crystal & symmetry & functional & shortest Sc–N bond length [Å] & shortest Sc–O bond length [Å] & shortest Sc–In bond length [Å] \\
\hline
Sc6In2ON & Fm-3m & r2SCAN meta-GGA & 2.20 & 2.25 & 3.14 \\